Simulation summary

Calculations on oxygen at an interstitial site in B82-AlZr2 with r²SCAN yield a Δμ_tot of the cell upon incorporation of a single O atom of 0.00 Bohr magnetons.